r2SCAN run on amorphous InGaZnO4 of low density (4.75 g/cm³), In atom (bonded to 5 O; 3.41 Å from the defect) at interstitial H (charge -1; as H on metal; nearest metals Zn at 1.7 Å, In at 1.9 Å, In at 3.4 Å, Zn at 3.5 Å and Ga at 3.5 Å) (remark: such values missed their lab check, which had only other elements; a learned potential made the glass; usually not the lowest form at this charge; includes a lasting rearrangement of the glass) finished: ¹¹⁵In quadrupolar coupling constant C_Q = 402 MHz, quadrupolar asymmetry = 0.50
HSE06 on r2SCAN geometries run on amorphous oxide with a metal composition of In:Ga:Zn = 10:1:1, In atom (bonded to 6 O; 2.84 Å from the defect) at interstitial H (charge -1; as a hydroxyl; nearest metals In at 2.6 Å, Ga at 2.7 Å, In at 2.7 Å, In at 2.7 Å and In at 2.8 Å) (remark: such values missed their lab check, which had only other elements; a learned potential made the glass; it may ionize in a larger cell; metals trap two of the electrons, and in HSE06 such forms are almost never as stable as charge +1) finished: ¹¹⁵In quadrupolar coupling constant C_Q = 235 MHz
r2SCAN run on amorphous In-Ga-Zn oxide (In:Ga:Zn = 1:1:2), In atom (bonded to 6 O; 3.76 Å from the defect) at interstitial H (charge +1; as a hydroxyl; nearest metals Ga at 2.4 Å, Zn at 2.5 Å, Zn at 2.6 Å, Zn at 2.8 Å and Ga at 2.9 Å) (remark: such values missed their lab check, which had only other elements; a learned potential made the glass) finished: ¹¹⁵In quadrupolar coupling constant C_Q = 163 MHz, quadrupolar asymmetry = 0.78
HSE06 on r2SCAN geometries run on amorphous In2O3, In atom (bonded to 4 O; to 5 O without the defect; 2.75 Å from the defect) at an O vacancy holding two H (charge +2; as one H on metal and a hydroxyl; the missing O was bonded to 4 In; nearest metals In at 2.0 Å, In at 2.1 Å, In at 2.7 Å, In at 2.8 Å and In at 3.8 Å) (remark: such values missed their lab check, which had only other elements; a learned potential made the glass) finished: ¹¹⁵In quadrupolar coupling constant C_Q = 269 MHz
HSE06 on r2SCAN geometries run on amorphous oxide with a metal composition of In:Ga:Zn = 2:1:1, In atom (bonded to 5 O; 3.73 Å from the defect) at an O vacancy (charge 0; the missing O was bonded to 1 In and 2 Ga; nearest metals Ga at 1.6 Å, Ga at 1.6 Å, In at 2.1 Å, Zn at 3.2 Å and In at 3.2 Å) (remark: such values missed their lab check, which had only other elements; a learned potential made the glass; the sign means little, as η is near 1) finished: ¹¹⁵In quadrupolar coupling constant C_Q = -295 MHz